Mn2Al5Cd7 in C2, no. 5 / r²SCAN (remark: doubtful: the cell and its end members may not have kept one structure) / enthalpy of mixing ΔH_mix from the Cmcm end members MnAl6 and MnCd6: 120.3 meV/atom